Computed values

Q: What does r²SCAN on HSE06 geometries give for chromium on the aluminum site (CrAl) in wurtzite aluminum nitride (charge +1, spin 1, about C3v symmetry, nucleus: Al with 4 N at 1.87 to 1.94 Å, 3.07 Å from the atom with the most spin, mean of 3 alike) (remark: the isotropic part lacks core polarization)?
A: The isotropic component of the aluminum-27 hyperfine interaction is 9.04 MHz and the b(²⁷Al) = (A_∥ − A_iso)/2 is 1.07 MHz.

Q: What does HSE06 give for platinum on the aluminum site (PtAl) in corundum (alumina) (charge -1, spin 1, about C3 symmetry, nucleus: Al with 6 O at 1.89 to 1.95 Å, 2.71 Å from the atom with the most spin) (remark: the isotropic part lacks core polarization)?
A: The isotropic component of the aluminum-27 hyperfine interaction is -3.27 MHz and the b(²⁷Al) = (A_∥ − A_iso)/2 is 0.66 MHz.